Compound; Space group; System; Method; Result
titanium carbide Ti2C; -; (100)-oriented film, ~10 Å thick, outermost Ti replaced by Ta; HSE06 hybrid DFT; density of states within about 0.2 eV of the Fermi level 0.405 states/eV per atom
intermetallic MoAl5; #182; Nb incorporated on the Al sublattice (site 2 of 3), site fraction 1/40; r2SCAN meta-GGA; density of states within about 0.4 eV of the Fermi level 0.234 states/eV per atom